Simulation summary

non-crystalline 37Al₂O₃·41.1HfO₂·21.9ZrO₂ was studied in r2SCAN (remark: a learned potential made the glass), where its low-frequency dielectric constant equals 14.2.
non-crystalline 37.9B₂O₃·62.1SiO₂ was studied in r2SCAN+rVV10 (remark: a learned potential made the glass), where its density ρ equals 2.035 g cm⁻³, its Young modulus equals 37.2 GPa, its average cation CN equals 3.46, its bond length averaged over all bonds equals 1.498 Å and its ΔE_form equals -2.74 eV atom⁻¹.
non-crystalline 93SiO₂·7ZnO was studied in r2SCAN (remark: a learned potential made the glass), where its low-frequency dielectric constant equals 4.16.
Within a learned potential, non-crystalline 47.6Al₂O₃·21.9La₂O₃·21Ta₂O₅·9.5SiO₂ is found to have a density ρ of 5.162 g cm⁻³, an atomic number density ρ0 of 74.46 atoms/nm³ and an average cation coordination of 5.386.
non-crystalline 22.7In₂O₃·40.5SnO₂·36.8SiO₂ was studied in r2SCAN (remark: a learned potential made the glass), where its low-frequency dielectric constant equals 12.0.
amorphous Ge14As11Sb5Se70 was studied in r2SCAN with HSE06's shift (remark: a learned potential made the glass), where its n at 1550 nm equals 2.655.
Within r2SCAN, amorphous Sn44Zn29In27 oxide (remark: a learned potential made the glass) is found to have a low-frequency dielectric constant of 14.8.
non-crystalline 48.9Al₂O₃·47.3SiO₂·3.8P₂O₅ was studied in r2SCAN (remark: a learned potential made the glass), where its low-frequency dielectric constant equals 6.16.
non-crystalline C₆₂H₃₈ (ρ = 1.595 g/cm³) was studied in r2SCAN+rVV10 (remark: a learned potential made the glass), where its Young modulus equals 64.7 GPa, its ⟨CN⟩ equals 3.22, its bond length averaged over all bonds equals 1.433 Å, its ΔE_form equals 0.141 eV atom⁻¹ and its scalar pressure equals 1.5 GPa.
amorphous Ta52Si33Nb15 oxide was studied in r2SCAN+rVV10 (remark: a learned potential made the glass), where its density ρ equals 5.271 g cm⁻³, its Young modulus equals 72.1 GPa, its average cation CN equals 4.95, its bond length averaged over all bonds equals 1.853 Å and its ΔE_form equals -2.96 eV atom⁻¹.
amorphous Ge31Sb7Se62 was studied in r2SCAN with HSE06's shift (remark: a learned potential made the glass), where its n at 1550 nm equals 2.715.
Within r2SCAN with HSE06's shift, non-crystalline 75.4Ta₂O₅·24.6GeO₂ (remark: a learned potential made the glass) is found to have a theoretical Tauc band gap of 4.77 eV and a n at 633 nm of 2.015.
non-crystalline 64.9SiO₂·31.8Al₂O₃·3.4P₂O₅ was studied in r2SCAN+rVV10 (remark: a learned potential made the glass), where its density ρ equals 2.498 g cm⁻³, its Young modulus equals 82.6 GPa, its average cation CN equals 4.13, its bond length averaged over all bonds equals 1.697 Å and its ΔE_form equals -3.00 eV atom⁻¹.
non-crystalline Si₅₃N₃₉O₈ (ρ = 2.788 g/cm³) was studied in r2SCAN+rVV10 (remark: a learned potential made the glass), where its Young modulus equals 203 GPa, its ⟨CN⟩ equals 3.46, its bond length averaged over all bonds equals 1.880 Å, its ΔE_form equals -0.980 eV atom⁻¹ and its scalar pressure equals -1.8 GPa.
Within r2SCAN+rVV10, non-crystalline C₅₆H₄₄ (ρ = 2.308 g/cm³) (remark: a learned potential made the glass) is found to have a Young modulus of 291 GPa, a ⟨CN⟩ of 3.68, a bond length averaged over all bonds of 1.493 Å, a ΔE_form of 0.210 eV atom⁻¹ and a scalar pressure of 26 GPa.
non-crystalline 44.8GeO₂·14.9Ta₂O₅·40.2TeO₂ was studied in r2SCAN+rVV10 (remark: a learned potential made the glass), where its density ρ equals 5.475 g cm⁻³, its Young modulus equals 60.6 GPa, its average cation CN equals 4.50, its bond length averaged over all bonds equals 1.881 Å and its ΔE_form equals -1.87 eV atom⁻¹.
Within r2SCAN, amorphous Hf67W33 oxide (remark: a learned potential made the glass) is found to have a low-frequency dielectric constant of 14.7.
non-crystalline 52.4In₂O₃·29ZnO·8.9Ga₂O₃·9.7SiO₂ was studied in r2SCAN (remark: a learned potential made the glass), where its low-frequency dielectric constant equals 15.6.
non-crystalline Si₄₃Se₅₇ was studied in r2SCAN+rVV10 (remark: a learned potential made the glass), where its density ρ equals 3.215 g cm⁻³, its Young modulus equals 21.7 GPa, its ⟨CN⟩ equals 2.87, its bond length averaged over all bonds equals 2.309 Å and its ΔE_form equals -0.301 eV atom⁻¹.
Within r2SCAN, non-crystalline 28.2Al₂O₃·43.6HfO₂·15.4ZrO₂·12.8SiO₂ (remark: a learned potential made the glass) is found to have a low-frequency dielectric constant of 13.7.
Within r2SCAN, non-crystalline 60.6SiO₂·14.3B₂O₃·25.1TiO₂ (remark: a learned potential made the glass) is found to have a low-frequency dielectric constant of 5.51.
non-crystalline Zr₀.₄Y₀.₂₅Sr₀.₂₃Hf₀.₁₂O₀.₆₉N₀.₆₃₇ was studied in r2SCAN with HSE06's shift (remark: a learned potential made the glass), where its theoretical Tauc band gap equals 3.07 eV and its n at 633 nm equals 2.361.
non-crystalline 64.7TiO₂·12.7Ta₂O₅·19.7BaO·2.9Nb₂O₅ was studied in r2SCAN with HSE06's shift (remark: a learned potential made the glass), where its theoretical Tauc band gap equals 4.27 eV and its n at 633 nm equals 2.172.
amorphous As27Ge18S55 was studied in a learned potential, where its density ρ equals 2.951 g cm⁻³, its atomic number density ρ0 equals 34.89 atoms/nm³ and its ⟨r⟩ equals 2.633.
non-crystalline 51.5Ta₂O₅·22.7ZrO₂·13.6BaO·12.1SiO₂ was studied in r2SCAN (remark: a learned potential made the glass), where its low-frequency dielectric constant equals 17.4.
non-crystalline 64.3HfO₂·19La₂O₃·16.7TiO₂ was studied in r2SCAN (remark: a learned potential made the glass), where its low-frequency dielectric constant equals 19.8.
non-crystalline 50HfO₂·36.4ZrO₂·9.1Al₂O₃·4.5Ta₂O₅ was studied in r2SCAN with HSE06's shift (remark: a learned potential made the glass), where its theoretical Tauc band gap equals 5.10 eV and its n at 633 nm equals 2.082.
Within r2SCAN with HSE06's shift, non-crystalline 60.1ZrO₂·20.3Sc₂O₃·12.6Ta₂O₅·7Y₂O₃ (remark: a learned potential made the glass) is found to have a theoretical Tauc band gap of 5.06 eV and a n at 633 nm of 2.113.
Within r2SCAN+rVV10, non-crystalline 52.6SnO₂·16.7Al₂O₃·11.5In₂O₃·19.2ZnO (remark: a learned potential made the glass) is found to have a density ρ of 5.776 g cm⁻³, a Young modulus of 125 GPa, an average cation CN of 5.25, a bond length averaged over all bonds of 2.014 Å and a ΔE_form of -2.09 eV atom⁻¹.
non-crystalline Ge₃₄Sb₃₀Te₃₆ was studied in r2SCAN with HSE06's shift (remark: a learned potential made the glass), where its n at 1550 nm equals 5.262.
Within r2SCAN+rVV10, non-crystalline Si₁₆Te₈₄ (remark: a learned potential made the glass) is found to have a density ρ of 5.121 g cm⁻³, a Young modulus of 18.6 GPa, a ⟨CN⟩ of 2.46, a bond length averaged over all bonds of 2.684 Å and a ΔE_form of 0.0716 eV atom⁻¹.
non-crystalline 76SnO₂·9.4Ga₂O₃·7.6In₂O₃·7ZnO was studied in r2SCAN with HSE06's shift (remark: a learned potential made the glass), where its theoretical Tauc band gap equals 2.41 eV and its n at 633 nm equals 2.038.